crystal; space group; theory; result
Ho4IrIn; F-43m; DFT-r2SCAN; "field gradient Vzz (In) 11.5 ×10²¹ V/m²; field gradient's asymmetry (In) 0.00; quadrupole coupling size (In) 214 MHz; highest NQR line (In) 35.7 MHz"
Ba4RhAuCl2; P2/m; r2SCAN+rVV10; "field gradient Vzz (Rh) 2.06 ×10²¹ V/m²; field gradient's asymmetry (Rh) 0.71"
YMn4Si2; Cmmm; DFT-r2SCAN; "field gradient Vzz (Y) -1.65 ×10²¹ V/m²; field gradient's asymmetry (Y) 0.42; field gradient Vzz (Si) 2.49 ×10²¹ V/m²; field gradient's asymmetry (Si) 0.05"
WMoSe2S2; P-6m2; r2SCAN+rVV10; "field gradient Vzz (Se) -10.0 ×10²¹ V/m²; field gradient's asymmetry (Se) 0.00; field gradient Vzz (S) -5.22 ×10²¹ V/m²; field gradient's asymmetry (S) 0.00; quadrupole coupling size (S) 8.76 MHz; highest NQR line (S) 4.38 MHz"
NiRu2Ir2; C2/c; DFT-r2SCAN; "field gradient Vzz (Ni) 0.52 ×10²¹ V/m²; field gradient's asymmetry (Ni) 0.85; quadrupole coupling size (Ni) 2.03 MHz; highest NQR line (Ni) 1.13 MHz; field gradient Vzz (Ru) -2.01 ×10²¹ V/m²; field gradient's asymmetry (Ru) 0.26"
Mg3RhPd2Ga3; P-62m; DFT-r2SCAN; "field gradient Vzz (Ga) -6.42 ×10²¹ V/m²; field gradient's asymmetry (Ga) 0.56; quadrupole coupling size (Ga) 26.5 MHz; highest NQR line (Ga) 13.9 MHz"
La2PdAu3Ga4; P-4m2; DFT-r2SCAN; "field gradient Vzz (La) 4.88 ×10²¹ V/m²; field gradient's asymmetry (La) 0.03; quadrupole coupling size (La) 24.3 MHz; highest NQR line (La) 5.21 MHz; field gradient Vzz (Pd) 3.14 ×10²¹ V/m²; field gradient's asymmetry (Pd) 0.00"
NaTi2I6; C2; r2SCAN+U+rVV10; "field gradient Vzz (Na) -0.173 ×10²¹ V/m²; field gradient's asymmetry (Na) 0.04; quadrupole coupling size (Na) 0.436 MHz; highest NQR line (Na) 0.218 MHz"
TaV2Mo6; P-1; DFT-r2SCAN; "field gradient Vzz (Ta) 2.67 ×10²¹ V/m²; field gradient's asymmetry (Ta) 0.33; quadrupole coupling size (Ta) 204 MHz; highest NQR line (Ta) 43.3 MHz; field gradient Vzz (V) 0.51 ×10²¹ V/m²; field gradient's asymmetry (V) 0.88"
SrMgSbI; R-3m; r2SCAN+rVV10; "field gradient Vzz (Sr) 0.20 ×10²¹ V/m²; field gradient's asymmetry (Sr) 0.00; quadrupole coupling size (Sr) 1.48 MHz; highest NQR line (Sr) 0.247 MHz; field gradient Vzz (Mg) 0.028 ×10²¹ V/m²; field gradient's asymmetry (Mg) 0.00"
Y4SnTe3; I4/mmm; r2SCAN+rVV10; "field gradient Vzz (Sn) -4.23 ×10²¹ V/m²; field gradient's asymmetry (Sn) 0.00"
B2SO6; Ibam; DFT-r2SCAN; "field gradient Vzz (B) -1.79 ×10²¹ V/m²; field gradient's asymmetry (B) 0.47; quadrupole coupling size (B) 1.76 MHz; highest NQR line (B) 0.910 MHz; field gradient Vzz (S) 3.11 ×10²¹ V/m²; field gradient's asymmetry (S) 0.28"
Ta2Mn3Si; P63/mmc; DFT-r2SCAN; "field gradient Vzz (Ta) -2.29 ×10²¹ V/m²; field gradient's asymmetry (Ta) 0.00; quadrupole coupling size (Ta) 175 MHz; highest NQR line (Ta) 37.6 MHz; field gradient Vzz (Mn) -4.11 ×10²¹ V/m²; field gradient's asymmetry (Mn) 0.65"
LiPuBr6; C2/m; r2SCAN+rVV10; "field gradient Vzz (Li) 0.102 ×10²¹ V/m²; field gradient's asymmetry (Li) 0.06; quadrupole coupling size (Li) 0.099 MHz; highest NQR line (Li) 0.050 MHz"
Ni2PtAl3; P4/mmm; DFT-r2SCAN; "field gradient Vzz (Ni) -0.22 ×10²¹ V/m²; field gradient's asymmetry (Ni) 0.00; quadrupole coupling size (Ni) 0.857 MHz; highest NQR line (Ni) 0.428 MHz"
RbSe6; C2/c; r2SCAN+rVV10; "field gradient Vzz (Rb) -2.31 ×10²¹ V/m²; field gradient's asymmetry (Rb) 0.22; quadrupole coupling size (Rb) 7.44 MHz; highest NQR line (Rb) 3.75 MHz"
ZnInF3; Cmcm; r2SCAN+rVV10; "field gradient Vzz (Zn) 1.99 ×10²¹ V/m²; field gradient's asymmetry (Zn) 0.15; quadrupole coupling size (Zn) 5.88 MHz; highest NQR line (Zn) 1.75 MHz; field gradient Vzz (In) -12.8 ×10²¹ V/m²; field gradient's asymmetry (In) 0.07"
KLiSeCl6; P312; r2SCAN+rVV10; "field gradient Vzz (K) -1.05 ×10²¹ V/m²; field gradient's asymmetry (K) 0.00; quadrupole coupling size (K) 1.53 MHz; highest NQR line (K) 0.765 MHz; field gradient Vzz (Li) 0.013 ×10²¹ V/m²; field gradient's asymmetry (Li) 0.00"
strontium tellurate; I41/a; DFT-r2SCAN; "field gradient Vzz (O) 15.4 ×10²¹ V/m²; field gradient's asymmetry (O) 0.06; quadrupole coupling size (O) 9.56 MHz; highest NQR line (O) 2.87 MHz"
ordered Ta0.5Nb0.5Mn; P4/mmm; DFT-r2SCAN; "field gradient Vzz (Ta) -1.80 ×10²¹ V/m²; field gradient's asymmetry (Ta) 0.00; quadrupole coupling size (Ta) 138 MHz; highest NQR line (Ta) 29.6 MHz; field gradient Vzz (Nb) 0.73 ×10²¹ V/m²; field gradient's asymmetry (Nb) 0.00"
Ca3Au2Bi2; Cmmm; r2SCAN+rVV10; "field gradient Vzz (Bi) -53.3 ×10²¹ V/m²; field gradient's asymmetry (Bi) 0.70; quadrupole coupling size (Bi) 544 MHz; highest NQR line (Bi) 87.0 MHz"
YHf2ZrN4; Imma; DFT-r2SCAN; "field gradient Vzz (Y) 2.01 ×10²¹ V/m²; field gradient's asymmetry (Y) 0.23; field gradient Vzz (Zr) 0.93 ×10²¹ V/m²; field gradient's asymmetry (Zr) 0.56; quadrupole coupling size (Zr) 3.94 MHz; highest NQR line (Zr) 1.12 MHz"
montroydite (mercury(II) oxide); -; r2SCAN+rVV10; "field gradient Vzz (O) -12.1 ×10²¹ V/m²; field gradient's asymmetry (O) 0.51; quadrupole coupling size (O) 7.46 MHz; highest NQR line (O) 2.14 MHz"
MnFe3B4; Pmm2; DFT-r2SCAN; "field gradient Vzz (Mn) 0.58 ×10²¹ V/m²; field gradient's asymmetry (Mn) 0.08; quadrupole coupling size (Mn) 4.63 MHz; highest NQR line (Mn) 1.39 MHz"